Q: What does r²SCAN give for a Sn atom occupying a Ge lattice site (Sn_{Ge}) (4-fold site) in Ru3Y2Ge5 (C2/c) (1 in 20)?
A: The theoretical HOMO-LUMO gap is 0.000 eV.

Task: estimate the r²SCAN result for a neutral Ni interstitial (Ni_{i}) in Cr2NiS4 (Fd-3m) (28-atom cell, from the pure elements) (remark: doubtful: it includes the strain energy of another functional's geometry).
Answer: defect formation energy 2.48 eV